Calculated properties

Q: What does r²SCAN+rVV10 shifted to the HSE06 gap give for Br<sub>5</sub>InRb<sub>2</sub> (space group I4mm)?
A: The threshold energy for direct absorption of 1 per micrometer is 3.65 eV, the calculated absorption threshold measured from the band-gap energy is 0.15 eV, the threshold energy for direct absorption of 10 per micrometer is 4.34 eV, the direct absorption coefficient at 589 nm is 0.00 per μm and the theoretical maximum power conversion efficiency of a 0.5 μm thick solar cell from direct absorption is 0.6 %.